First-principles data

At the vdW-DF2 level, CuAgAl2O4 (No. 82) shows an energy of formation of -2.28 eV/atom. At the DFT (PBEsol) level, B2NP (No. 26) (-1.2% equibiaxial strain in (100)) shows an energy relative to the unstrained cell of 5.148 meV/atom and a mean in-plane stress, positive in tension of -8.043 GPa.